Formula, Symmetry, Case, Theory, Remark, Result
an antiparallel bilayer of ZrSe2 in AbC AcB stacking, -, "under a vertical pressure of 4 GPa, sites lettered from the bottom, anions in capitals", r2SCAN+rVV10, not checked against measurements, interlayer spacing between the facing atomic planes 2.779 Å; electrostatic potential step (vacuum above minus below) 79.3 mV; interlayer shear mode of rigid layers 22.1 cm-1; interlayer breathing mode of rigid layers 52.4 cm-1; mean electrostatic potential at the upper layer's atoms minus the lower's 62.0 mV; electron transfer from the lower layer to the upper -1.94 ×10¹² cm⁻²
gaseous BCl(OEt)⁺, -, "singlet, cation of: chloro(ethoxo)boron", ωB97X-D3(BJ), -, B-Cl distance 1.639 Å; B-O distance 1.222 Å; Cl-B-O angle 179 degrees
wurtzite GaN, P63mc, "Tc on Ga's site, net spin 1 μB at charge +1 and 0 μB at charge 0", DD-r2SCAN, "such barriers missed their lab check, and real ones can be far lower", classical capture barrier from the configuration-coordinate curves (electron capture at charge +1) 0.17 eV; Marcus capture barrier (electron capture at charge +1) 0.15 eV; Marcus capture barrier (hole capture at charge 0) 2.22 eV
electron-induced heterolytic cleavage CH2ClBr → CH2Cl⁺ + Br⁻ in the gas phase, -, -, CCSD(T)//ωB97X-D3(BJ), not checked against measurements, thermochemical threshold energy at 0 K 8.13 eV
the Σ67 (776)[1-10] symmetric tilt grain boundary in bcc Ta, -, -, DFT (r2SCAN), not checked against measurements; may depend on the cell's size, "work of separation to the crystal's plain, relaxed faces 4.45 J/m²"
gaseous Ir(OH)⁻, -, "quartet, anion of: hydroxoiridium", ωB97X-D3(BJ), a ground state's spin is unsure, Hirshfeld charge on the Ir atom -0.62 e; Hirshfeld charge on the hydroxo ligand -0.38 e; Hirshfeld spin population on the Ir atom 2.78; Hirshfeld spin population on the hydroxo ligand 0.22
Cd2Lu, P6/mmm, "single-crystalline, (0001) top surface, in-plane current with I ⟂ [11-20], specularity parameter p = 0 at all surfaces", PBEsol + a Boltzmann size-effect model, not checked against measurements; its bulk resistivity comes from a calculation that missed its lab check; the phonons aren't converged; the lattice has imaginary phonons at 295 K in one or more functionals, thin-film resistivity at 295 K (5 nm thick) 27.6 μΩ cm; thin-film resistivity at 295 K (10 nm thick) 22.7 μΩ cm; thin-film resistivity at 295 K (20 nm thick) 20.1 μΩ cm
Ge(001) with an overlayer of HfO2, -, O atom (bonded to 1 Ge at 1.74 Å and 2 Hf at 2.18 to 2.20 Å; 1.1 Å into the amorphous HfO2 from the interface) in a stack, r2SCAN ΔSCF on HSE06 geometries, atoms' shifts narrowly missed their lab check; one small model of the interface, core-level O 1s binding-energy shift (relative to the mean line inside the amorphous HfO2) 0.75 eV
Ru(0001) without adsorbates, -, "one impact of a neutral 25 eV Ar atom, incident along the normal, aimed at a point 0.1 Å from the middle of the widest gap between the top atoms, on a line that passes 1.46 Å from Ru at the top and 1.58 Å from Ru at the top, slab at 0 K", r2SCAN molecular dynamics, "not checked against measurements; one trajectory, not a mean", number of the slab's bonds left broken 0.00
metal-insulator-metal stack of monoclinic (010) HfO2 with (001) TiN electrodes, -, "La on Hf's site (2.8 Å into the monoclinic HfO2(010) from the electrode's outer plane; nearest its centre are La at 0.0 Å, O at 2.2 Å and O at 2.4 Å) in a stack", PBEsol on r2SCAN geometries, "atoms' shifts narrowly missed their lab check; one small model of the interface; the stack has a lower, rebuilt form", "initial-state O 1s binding-energy shift caused by the defect (one atom 2.2 Å from the defect's centre) -0.55 eV; initial-state O 1s binding-energy shift caused by the defect (mean over 2 atoms 2.4 Å from the defect's centre, the 3rd highest in value of 3 sorts there) -0.33 eV; initial-state O 1s binding-energy shift caused by the defect (one atom 2.4 Å from the defect's centre, the 2nd highest in value of 3 sorts there) -0.08 eV; initial-state O 1s binding-energy shift caused by the defect (one atom 2.4 Å from the defect's centre, the highest in value of 3 sorts there) 0.00 eV; initial-state O 1s binding-energy shift caused by the defect (one atom 2.5 Å from the defect's centre) -0.32 eV; initial-state O 1s binding-energy shift caused by the defect (one atom 2.8 Å from the defect's centre) 0.02 eV"
amorphous SiO2 network averaging 1/6 OH group per Si atom (model stoichiometry Si36O75H6), -, "one CO molecule, at the transition state in the bottleneck of one simulation cell, within a ring of 6 Si and 6 O, centered 1.93 Å from the nearest atom of the unperturbed glass, shortest contact C···O 2.47 Å", r2SCAN+rVV10, the glass is a bond-switching model, Bader charge of the molecule -0.05 e; bond length in the molecule 1.143 Å; largest displacement of an atom of the glass 0.66 Å; strain energy of the glass 0.41 eV
"SiH3/Ge(100) adsorption system, bare p(2×2) substrate with buckled dimers", -, "undissociated, 0.78 molecules/nm²", rev-vdW-DF2//r2SCAN+rVV10, the same calculation in r2SCAN+rVV10 missed its lab check, adsorption energy (negative if bound) -2.14 eV